Calculated properties

TiN(100) (clean surface), MoO2Cl2 adsorbed on a full inhibitor layer of benzaldehyde (bound by benzaldehyde → benzaldehyde*; 2.2 per nm²), 1.78 nm² supercell / transition-state theory on rev-vdW-DF2//r2SCAN+rVV10 (remark: not checked against measurements; its electronic state is in doubt; with estimated vibrations) / Arrhenius activation energy of molecular desorption (400 °C): 1.32 eV / log10 of the rate constant of molecular desorption in s⁻¹ (250 °C): 6.4 / log10 of the rate constant of molecular desorption in s⁻¹ (400 °C): 9.2 / log10 of the rate constant of molecular desorption in s⁻¹ (550 °C): 11.0
chlorinated (-111) surface of monoclinic HfO2 with terminal and bridging Cl coverages of 2.3 and 6.9 nm⁻², respectively, reaction Cl* + aniline → NHPh* + HCl, 1.31 nm² supercell / HSE06-D3(BJ)//r2SCAN+rVV10 (remark: not checked against measurements; includes the strain of a crowded layer) / reaction energy (from the separated reactants to the adsorbed products): 0.52 eV / reaction energy (from the separated reactants to the separated products): 0.78 eV / desorption energy of the gaseous product: 0.27 eV
Ru(0001) (clean surface), reaction [C5H14NSi]* + TiBr4 → Br* + [C5H14NSi]TiBr3* at a full inhibitor layer of (dimethylamino)trimethylsilane (bound by SiMe3(NMe2) → SiC5H14N* + ½ H2; 1.9 per nm²), lateral cell area 1.57 nm², under 10 Pa of gas / transition-state theory on r2SCAN+rVV10 (remark: not checked against measurements; from a constrained structure, not a true saddle; the adsorbed precursor is ionized, so this holds only at about one per cell; the product can fall back, so it assumes a further step that takes 1 s; the rate leaves out the wait in a deeper state, so may be far too fast; the top may be a constrained point on the way into the layer; with estimated vibrations) / log10 of the net rate per site in s⁻¹, ignoring competing reactions (250 °C): -3.5 / log10 of the net rate per site in s⁻¹, ignoring competing reactions (400 °C): -5.7 / log10 of the net rate per site in s⁻¹, ignoring competing reactions (550 °C): -7.0
amorphous Si3N4 with 4.3 NH2 and 4.3 NH per nm², reaction N-H* + Ir(MeCp)(chd) → N-Ir(chd)* + MeCpH (Ir(MeCp)(chd) = (1,3-cyclohexadiene)(methylcyclopentadienyl)iridium), 1.16 nm² cell, gas at 10 Pa / transition-state theory on HSE06-D3(BJ)//r2SCAN+rVV10 (remark: r2SCAN+rVV10 missed its lab check on sticking probabilities; a higher saddle may lie on the way; includes a surface proton's move; its edge-sharing tetrahedra may be unusually reactive; one patch of a glass that a learned potential made; the slab has a lower form) / log10 of the net rate per site in s⁻¹, ignoring competing reactions (150 °C): -12.8 / log10 of the net rate per site in s⁻¹, ignoring competing reactions (250 °C): -10.8 / log10 of the net rate per site in s⁻¹, ignoring competing reactions (350 °C): -9.4 / log10 of the net rate per site in s⁻¹, ignoring competing reactions (450 °C): -8.4
a-MoO3 surface (4.1 OH nm⁻²) representing the native oxide of molybdenum, (2,4-dimethylpentadienyl)(ethylcyclopentadienyl)ruthenium adsorbed, 1.46 nm² supercell / r2SCAN+rVV10 (remark: an electron probably moves on adsorption; its electronic state is in doubt; one patch of a glass that a learned potential made; the adsorbed molecule is an ion) / shortest distance from the molecule's H to the surface's O: 2.23 Å / net Bader charge of the adsorbed molecule: 0.96 e
Cu(111) (clean surface), reaction RuCpEt(CO)2 → Ru(C5H5)Et(CO)* + CO* (RuCpEt(CO)2 = dicarbonyl(cyclopentadienyl)(ethyl)ruthenium) at a full inhibitor layer of butanethiol (bound by BuSH → C4H9S* + ½ H2; 6.1 per nm²), less one molecule per cell,, lateral cell area 1.48 nm², under 10 Pa of gas / transition-state theory on r2SCAN+rVV10 (remark: not checked against measurements; with estimated vibrations) / Arrhenius activation energy of the reaction from the adsorbed state (250 °C): 2.65 eV / log10 of the prefactor of the reaction from the adsorbed state in s⁻¹ (250 °C): 12.2 / log10 of the rate constant of the reaction from the adsorbed state in s⁻¹ (250 °C): -13.3 / log10 of the reverse rate constant in s⁻¹ (250 °C): 10.6 / log10 of the forward rate per site in s⁻¹, ignoring the reverse reaction (250 °C): -23.1
Mo(110)-(2×1)-O (0.5 ML, threefold hollow sites), reaction Hf(NMe2)4 → C8H23HfN4* + H* (by C-H scission, on the surface's metal atoms; Hf(NMe2)4 = tetrakis(dimethylamido)hafnium) at a full inhibitor layer of aniline (bound by aniline → C6H6N* + ½ H2; 3.9 per nm²), lateral cell area 1.82 nm², under 10 Pa of gas / transition-state theory on optB88-vdW//r2SCAN+rVV10 (remark: not checked against measurements; a product has no bond to the surface, and might desorb; the inhibitors move aside, over an unknown barrier; with estimated vibrations) / log10 of the reverse rate constant in s⁻¹ (250 °C): 8.1
amorphous SiO2 with 4.1 OH per nm², carrying the product of O-H* + Mo(MeCp)(CO)2(NO) → O-Mo(CO)2(NO)* + MeCpH, reaction Mo(CO)2(NO)* + H2 → Mo(CO)(NO)(H2)* + CO, lateral cell area 1.45 nm², under 10 Pa of gas / transition-state theory on rev-vdW-DF2//r2SCAN+rVV10 (remark: not checked against measurements; one patch of a glass that a learned potential made; the saddle may be that of another motion; the slab has a lower form) / Arrhenius activation energy of the reaction from the adsorbed state (250 °C): 1.63 eV / log10 of the rate constant of the reaction from the adsorbed state in s⁻¹ (250 °C): -2.5 / log10 of the reverse rate constant in s⁻¹ (250 °C): 11.3 / log10 of the reaction probability per collision (250 °C): -16.0